Simulation summary

Within the Wannier-Mott model (on r2SCAN's masses and permittivity), orthorhombic GaInS₃ (Pnnm, no. 58) (remark: by the Wannier-Mott model) is found to have a calculated binding energy of the exciton that the optical gap counts of 0.08 eV.
tetragonal CdMgSe₂ (I4̄2d, no. 122) was studied in the Wannier-Mott model (on r2SCAN's masses and permittivity) (remark: by the Wannier-Mott model), where its calculated binding energy of the exciton that the optical gap counts equals 0.06 eV.
trigonal cesium antimony bromide (Cs₃Sb₂Br₉) (P3̄m1, no. 164) was studied in the Wannier-Mott model (on r2SCAN's masses and permittivity) (remark: by the Wannier-Mott model), where its calculated binding energy of the exciton that the optical gap counts equals 0.19 eV.
Within the Wannier-Mott model (on r2SCAN's masses and permittivity), monoclinic Al₂BeInN₅Si (P2₁, no. 4) (remark: by the Wannier-Mott model) is found to have a calculated binding energy of the exciton that the optical gap counts of 0.16 eV.